amorphous InGaZnO4 of low density (5.24 g/cm³), O atom (bonded to 3 In; 3.80 Å from the defect) at interstitial H (charge -1; as a hydroxyl; nearest metals Zn at 2.4 Å, Ga at 2.6 Å, In at 2.6 Å, In at 2.7 Å and Ga at 2.9 Å)
functional: r²SCAN
remark: such values missed their lab check; a learned potential made the glass; metals trap two of the electrons, and in HSE06 such forms are almost never as stable as charge +1
¹⁷O quadrupole coupling constant (C_Q): -2.91 MHz
quadrupole asymmetry parameter η: 0.65